DFT results

h-BN-like AlN with 6.25% Zr and 2.08% compensating vacancies on the cation sublattice, constrained to be planar, stress-free, Al44Zr3N48 SQS supercell, one configuration | r2SCAN+rVV10 | effective coordination number of Al 4.6 | mean bond length of Al 1.948 Å | effective coordination number of Zr 4.8 | mean bond length of Zr 2.090 Å | effective coordination number of N 4.5 | mean bond length of N 1.955 Å
pristine AlN(10-10), ordered monolayer of the thiol C8H18S (R-SH → RS* + H*, R = octyl, H* on a surface anion), grafting density 3.24 molecules/nm², 1 per simulation cell | optB88-vdW on rev-vdW-DF2 geometries (remark: not checked against measurements) | reaction energy per molecule (from the uncoated surface and the gas, negative if favourable) -3.92 eV
clean TiN(100) surface, reaction Ru(PhEt)(Et-chd) → Ru(PhEt)* + Et-chd* (Ru(PhEt)(Et-chd) = (1-ethyl-1,4-cyclohexadiene)(ethylbenzene)ruthenium) at a full inhibitor layer of acetic acid (bound by AcOH → C2H3O2* + ½ H2; 5.6 per nm²), less one molecule per cell,, supercell area 1.78 nm², p_gas = 10 Pa | transition-state theory on rev-vdW-DF2//r2SCAN+rVV10 (remark: not checked against measurements; a spectator ligand has slipped on or left its metal; from a constrained structure, not a true saddle; with estimated vibrations) | Arrhenius activation energy of the reaction from the adsorbed state (250 °C) 3.43 eV | log10 of the rate constant of the reaction from the adsorbed state in s⁻¹ (250 °C) -19.1 | log10 of the reverse rate constant in s⁻¹ (250 °C) -19.4 | log10 of the reaction probability per collision (250 °C) -30.7
rhodium aluminide (RhAl) [Pm-3m, no. 221], self-supporting film (orientation (110), thickness 0.63 nm), 3 atomic layers thick, top surface covered by an ordered chlorine overlayer at 8 atoms nm⁻², T = 300 K, current ∥ [1-10] | RPBE on rescaled r2SCAN geometries (remark: not checked against measurements; the adsorbed atoms are so close that they probably repel and overlap) | ballistic conductance per width 3.11 G₀/nm | ballistic conductance per cross-sectional area 0.376 ×10¹⁵ S/m² | ratio to the bulk's ballistic conductance per area 0.897 | ratio to the bulk's conductivity (at the same constant relaxation time) 0.456 | ratio to the clean film's ballistic conductance (along the same crystal direction) 0.568
isolated Ru adatom at the B-type step of Ru(0001), triangular microfacet, with every third step-edge site occupied by Bi | GGA-PBEsol (remark: the same calculation in r2SCAN+rVV10 missed its lab check on metal adatoms; functionals disagree on its spin; the added element's arrangement is assumed; one such structure, met by chance) | adsorption energy from the free atom, once it has entered or rearranged the surface -7.685 eV
isolated ZnO(0001) slab of 6 cation planes built from the P6_3mc wurtzite phase, bare, faces named by its polarization as cut | r2SCAN+rVV10 (remark: this method missed its lab check; the film left that phase as it relaxed, and what it became depends on the search) | change from the bulk in the spacing between cation layers 1 and 2 (counted from the polarization's positive face) -9.1 % | change from the bulk in the spacing between cation layers 2 and 3 (counted from the polarization's positive face) -7.0 % | change from the bulk in the spacing between cation layers 3 and 4 (counted from the polarization's positive face) -7.7 % | change from the bulk in the spacing between cation layers 4 and 5 (counted from the polarization's positive face) -7.1 % | change from the bulk in the spacing between cation layers 5 and 6 (counted from the polarization's positive face) -9.0 %
product complex of the gas-phase silylation Sc(MeCp)3 + SiH4 → Sc(MeCp)2(SiH3) + MeCpH, singlet; MeCpH: 1-methylcyclopentadiene | PW6B95-D3(BJ)//ωB97X-D3(BJ) (remark: not checked against measurements) | enthalpy at 298 K relative to the separated reactants 49.9 kJ/mol
Y substituting for Al at the 180° domain wall on (10-10) in wurtzite AlN, IDB* boundary (zigzag), defect carrying charge 0, sheet density of one defect per 93 Å², wall translated with a flat profile | LDA on r2SCAN+rVV10 geometries (remark: not checked against measurements) | barrier for the wall to step through the defect (easier direction) 3.073 eV | barrier for the wall to step through the defect (harder direction) 3.225 eV | highest overall climb for the wall to pass the defect (easier direction) 3.145 eV | highest overall climb for the wall to pass the defect (harder direction) 3.225 eV | barrier for the same area of wall without the defect 2.976 eV
MoBr4 adsorbed on Si-terminated Mo3Si(110) | RPBE//rev-vdW-DF2 (remark: the same calculation in rev-vdW-DF2 missed its lab check on binding energies) | harmonic free energy of adsorption at 10 Pa (200 °C) -0.24 eV | harmonic free energy of adsorption at 10 Pa (300 °C) 0.06 eV | harmonic free energy of adsorption at 10 Pa (400 °C) 0.35 eV
isolated Ar⁰–Sn⁰ atom pair, lowest state found, classical two-body scattering using the repulsive portion of V(R), COM collision energy | scalar-relativistic CCSD(T) (remark: not checked against measurements) | momentum-transfer cross section (at 100 eV) 4.60 Å² | momentum-transfer cross section (at 300 eV) 2.67 Å² | momentum-transfer cross section (at 1000 eV) 1.38 Å² | momentum-transfer cross section (at 3000 eV) 0.675 Å²
the reaction SiCl3OH* → SiCl2OH* + Cl* on Si-terminated tetragonal MoSi2(112) | r2SCAN+rVV10//rev-vdW-DF2 (remark: the same calculation in rev-vdW-DF2 missed its lab check) | activation barrier from the adsorbed reactant 0.72 eV | energy of the transition state relative to the gas-phase reactant 0.13 eV
single Fe adatom on freestanding single-layer h-BN with an B-centred tetravacancy (central B and its three neighbours removed) | r2SCAN+rVV10 (remark: not checked against measurements; the atom falls into the opening, which then holds it; leaving the opening costs more) | barrier to pass through the sheet from where it lands 0.00 eV